| Crystal | Functional | Remark | Result |
|---|---|---|---|
| hydrogen interstitial (H_i) in amorphous In-Sn oxide with In:Sn = 1:1 | HSE06 (relaxed in HSE06) | a learned potential made the glass; not checked against measurements; in r2SCAN it would probably ionise first at some sites; a larger cell would probably lower r2SCAN's barrier at some sites | standard deviation over sites of the lowest single-hop barrier (charge -1, H moves among the metals) 0.33 eV |
| hydrogen interstitial (H_i) in amorphous In-Ta oxide with In:Ta = 5:1 | HSE06 | a learned potential made the glass; not checked against measurements | standard deviation over sites of the lowest single-hop barrier (charge +1, the proton moves to another O) 0.26 eV |
| oxygen interstitial (O_i) in amorphous In-Ga oxide with In:Ga = 1:1 | HISS | a learned potential made the glass; not checked against measurements; it may sooner change its charge at most sites; a lower hop is often missed | standard deviation over sites of the lowest single-hop barrier (charge 0, the O-O bond passes to another pair of O) 0.33 eV |
| F on O's site in amorphous In-Ga-Zn oxide (In:Ga:Zn = 2:2:1) | HISS | a learned potential made the glass; not checked against measurements; a lower hop is often missed; one hop doesn't show how mobile it is | standard deviation over sites of the lowest single-hop barrier (charge +1, F moves to another place) 0.49 eV |
| O_i in a-In-Ga-Zn-O (In:Ga:Zn = 2:1:3) | HSE06 (relaxed in HSE06) | a learned potential made the glass; not checked against measurements; it may sooner change its charge at most sites; a lower hop is often missed | standard deviation over sites of the lowest single-hop barrier (charge 0, the O-O bond passes to another pair of O) 0.18 eV |
| H_i in a-In-Ga-Zn-O (In:Ga:Zn = 2:3:1) | HSE06 (relaxed in HSE06) | a learned potential made the glass; not checked against measurements; in r2SCAN it would probably ionise first at some sites | standard deviation over sites of the lowest single-hop barrier (charge -1, H moves among the metals) 0.31 eV |
| H_i in a-In-Sn-Zn-O (In:Sn:Zn = 1:1:1) | r²SCAN | a learned potential made the glass; not checked against measurements | standard deviation over sites of the lowest single-hop barrier (charge +1, the proton moves to another O) 0.26 eV |